DFT results

Calculations on CdIn2SnO6 [#146] (+1.5% axial strain in the [1-100] direction) with DFT (PBEsol) yield a strain energy of 1.477 meV per atom and a uniaxial stress (tension positive) of 2.459 GPa.
Calculations on half-Heusler TiPtGe (-1.5% isotropic strain within the (110) plane) with MACE-MPA-0 (machine-learned potential) yield a strain energy of 6.374 meV per atom and a half-trace of the in-plane stress tensor (compression negative) of -3.873 GPa.
With DFT-LDA, we obtain for ordered Mg0.5Hg0.5Se [#122] (uniaxial strain ∥ [001]: +2%, transverse dimensions constant) a strain energy of 2.264 meV per atom and a uniaxial stress (tension positive) of 1.338 GPa.
With PBEsol+D3, we obtain for gamma-InSe [R3m] (+4.5% shear strain between [1-100] and [0001]) a strain energy of 2.723 meV per atom and a shear stress τ of 0.707 GPa.
With r2SCAN+rVV10, we obtain for CaZnP [#12] (uniaxial strain ∥ [010]: +3%, transverse dimensions constant) a strain energy of 6.275 meV per atom and a uniaxial stress (tension positive) of 3.078 GPa.
Calculations on ZnHfN2 [#122] (+0.8% isotropic strain within the (001) plane) with r2SCAN meta-GGA yield a strain energy of 0.811 meV per atom and a half-trace of the in-plane stress tensor (compression negative) of 1.194 GPa.
Calculations on NaHf2N3 [#164] (+1% isotropic strain within the (0001) plane) with DFT (PBEsol) yield a strain energy of 3.425 meV per atom and a half-trace of the in-plane stress tensor (compression negative) of 4.641 GPa.
With r2SCAN meta-GGA, we obtain for CuAl [#221] (+2.4% (001) biaxial strain, out-of-plane dimension fixed) (remark: doubtful) a strain energy of 10.71 meV per atom.
Calculations on Cs2Ga2As2O [#12] (+4.5% [100]/[010] shear strain) with DFT-LDA yield a strain energy of 4.149 meV per atom and a shear stress τ of 1.177 GPa.
With HSE06 hybrid DFT, we obtain for Ga3AlP2Sb2 [#156] (uniaxial strain ∥ [11-20]: +2%, transverse dimensions constant) a strain energy of 3.511 meV per atom and a uniaxial stress (tension positive) of 2.263 GPa.
With PET-OMat-S (machine-learned potential), we obtain for ordered Ba0.5Sr0.5Bi5 [#12] (+4.5% [010]/[100] shear strain) (remark: doubtful: it relaxed to a cell whose proportions differ from the given one's by over 8%) a strain energy of 2.408 meV per atom and a shear stress τ of 0.559 GPa.
Calculations on wurtzite SiC (+4.5% [1-100]/[0001] shear strain) with EDIP (force field) yield a strain energy of 9.210 meV per atom and a shear stress τ of 6.231 GPa.
With r2SCAN meta-GGA, we obtain for ordered In0.8Al0.2Sb [#119] (+2.25% [110]/[001] shear strain) a strain energy of 1.674 meV per atom and a shear stress τ of 0.702 GPa.
With r2SCAN meta-GGA, we obtain for ordered Sn0.5Si0.5O2 [#82] (+1.5% isotropic strain within the (001) plane) a strain energy of 0.315 meV per atom and a half-trace of the in-plane stress tensor (compression negative) of 0.400 GPa.
With BEEF-vdW, we obtain for MgCd3Hg2S6 [P3m1] (+1.6% uniaxial strain along [11-20], other dimensions held) a strain energy of 1.187 meV per atom and a uniaxial stress (tension positive) of 1.104 GPa.
Calculations on rock-salt AlN (uniaxial strain ∥ [111]: +1.6%, transverse dimensions constant) with DFT-LDA yield a strain energy of 4.191 meV per atom and a uniaxial stress (tension positive) of 11.08 GPa.